First-principles data

1. a-InGaZnO4 model prepared by cooling at 3 K/ps, In atom (bonded to 5 O at 2.08 to 2.21 Å), defect-free quenched configuration #8: LAK on r2SCAN geometries (remark: such values missed their lab check, which had only other elements; a learned potential made the glass) C_Q (e²qQ/h) of ¹¹⁵In 90 MHz